beta-KrF₂, under 2 GPa / mTASK (remark: doubtful) / effective mass of electrons 1.53 m_e
V₂PdAu in No. 123 / LDA (remark: without LO-TO splitting) / highest Γ-point phonon frequency 243 cm⁻¹
VNi₃Si₂ in No. 187 / PBEsol / E_form -0.35 eV per atom
TaMoMn in No. 74 / PBEsol / net magnetic moment μ 0.38 μ_B/atom
MgCu2TiTe4 in I-4 / PBEsol (remark: doubtful) / directionally averaged hole effective mass (harmonic mean) 0.731 m_e
ordered SnS₀.₄Se₀.₂Te₀.₄ in No. 12 / PBEsol / E_form -0.37 eV per atom
ordered CeCuAl₀.₅Ga₂.₅ in No. 38 / PET-OMat-S (machine-learned potential) / lowest zone-center optical phonon frequency (negative if imaginary) 54.62 cm⁻¹
TaRh in No. 129 / PBEsol+SOC / calculated band gap 0.00 eV [experiment: TaRh (phase not stated): band gap 0 eV (a metal, no gap)]
B1 NbC, under +3.38% shear between [110] and [001] / HISS (remark: doubtful: the differences between the cells may be largely numerical noise or rounding) / electronic density of states near the Fermi level (within about 0.2 eV) 0.269 states/eV per atom / mean Fermi velocity ⟨v_F⟩ 10.85 10⁵ m/s
Zr₃Pt₂Si₄ in No. 12, ε_biax = +0.75% in the (010) plane / LDA / electronic density of states near the Fermi level (within about 0.2 eV) 0.303 states/eV per atom
ordered SnTe₀.₂₅S₁.₇₅ in No. 160 / MS1 (remark: doubtful: it includes the strain energy of another functional's geometry) / E_form -0.04 eV per atom
CaBrCl in No. 65 / rev-vdW-DF2 / volume 30.6 A^3/atom
NbMn₂Te₆ in No. 12, ε_biax = -1.6% in the (010) plane / rVV10 / distance from Mn to its farthest first-shell neighbor 2.726 Å / ε_⊥ (normal to the (010) plane) 0.558 %
IrPb2 in Fm-3m / vdW-DF2 / volume 28.2 A^3/atom
Zr₃AlS in No. 63 / OFR2 / electronic density of states near the Fermi level (within about 0.2 eV) 0.738 states/eV per atom
Ni₃Cu₇ in No. 12, ε_biax = +3% in the (010) plane / PBEsol / electronic density of states near the Fermi level (within about 0.2 eV) 0.639 states/eV per atom / E(ε) − E(0) 8.360 meV/atom / mean biaxial stress (tension positive) 3.587 GPa